CdP4 (P21/c) | HSE06 with spin-orbit coupling where it matters, at 300 K | HSE06 hole DOS mass 0.31 m₀
Cu2GaAlSeS3 (P1) | HSE06 with spin-orbit coupling where it matters, at 300 K | HSE06 hole DOS mass 0.93 m₀